Computed values

crystal, symmetry, system, theory, remark, E_surf [J m-2]
Ag3AuTe2, I4132, (310) surface, r2SCAN+rVV10, perhaps lowered by a distortion, 0.55
Al₂O₈Sr₄, P2₁/c, (1 0 0) facet, DFT (r2SCAN), -, 0.72
CdCu₂SnTe₄, I4̄, (2 1 3) facet, DFT (r2SCAN), -, 0.38
Ga₉Mg₃Ni₂, Immm, "(0 1 1) facet, no spin", r2SCAN+rVV10, -, 1.12